formula & symmetry & system & theory & remark & calculated band gap [eV] & measured \\
\hline
Sc$_2$Sb$_2$Se$_3$Te$_3$ & No. 6 & at 1 GPa & HSE06+D3 & - & 0.63 & - \\
Ca$_4$GeTe$_2$S$_3$ & No. 5 & uniaxially strained by -1.6% along [100] & hybrid DFT (HSE06) & - & 2.49 & - \\
ScPt5Sb & P4/mmm & at 1.5 GPa & DFT-PBEsol & - & 0.00 & - \\
SnC$_2$N$_2$Se$_2$ & No. 2 & at 1 GPa & DSH & - & 3.31 & - \\
gallium orthoniobate (GaNbO$_4$) & No. 12 & - & hybrid DFT (HSE06) & - & 5.13 & - \\
tetragonal BaTiO3 & P4mm & - & hybrid DFT (HSE06) & - & 3.31 & band gap 3.3 eV (n-type) \\
MnHg3Se4 & P-43m & spins alternating (110) planes & hybrid DFT (HSE06) & - & 0.70 & - \\
Cu3Au-type PtNi$_3$ & - & treated as non-magnetic & GW (G₀W₀@PBEsol) & - & 0.00 & - \\
V$_5$Se$_2$ & No. 139 & +1.5% [100]/[001] shear strain & r2SCAN+D3(BJ) & - & 0.00 & - \\
Ba$_2$Bi$_2$S$_7$ & No. 74 & - & DFT (r2SCAN) & - & 0.00 & - \\
Lu$_2$CN$_2$O$_2$ & No. 194 & lattice parameters set to In$_2$CN$_2$O$_2$ values & DD-r2SCANH & - & 6.20 & - \\
perovskite bismuth indate & No. 33 & uniaxial ε_[010] = +1.6%, ε$_⊥$ = 0 & hybrid DFT (HSE06) & - & 4.18 & - \\
CaAuBi & No. 194 & - & DFT-PBEsol & - & 0.00 & - \\
POI3 & Pmn21 & +1.5% uniaxial strain along [001], other dimensions held & HSE06+D3 & doubtful: the differences between the cells may be largely numerical noise or rounding & 3.20 & - \\
Pt$_4$Cd$_3$Al & No. 139 & lattice parameters set to Pt$_4$Zn$_3$Al values & hybrid DFT (HSE06) & - & 0.00 & - \\
Zn2STe & I-42d & - & evGW0@PBEsol & - & 2.77 & ZnS0.5Te0.5 (alloy): band gap 2.36 eV \\
TiRu$_2$Al & No. 123 & - & DFT (r2SCAN) & - & 0.00 & - \\
Ti$_2$Mo$_5$Co & No. 47 & uniaxially strained by +2% along [100] & hybrid DFT (HSE06) & - & 0.00 & - \\
Ti4VIn3 & I4/mmm & +1% uniaxial strain along [100] & r2SCAN+SOC & - & 0.00 & - \\
MgZnSSe & R3m & +2% biaxial strain in the (10-10) plane & AM05 & - & 1.89 & - \\
In$_4$NAsBi$_2$ & No. 156 & - & SCAN & - & 0.00 & - \\
Lu$_2$Zn$_3$Si & No. 69 & lattice parameters set to Sc$_2$Zn$_3$Si values & HISS & - & 0.00 & - \\
V$_6$Ga$_2$C & No. 139 & - & DFT (r2SCAN) & - & 0.00 & - \\
Zr$_4$HfAlN$_6$ & No. 12 & under biaxial strain of -0.5% in the (001) plane & hybrid DFT (HSE06) & - & 0.00 & - \\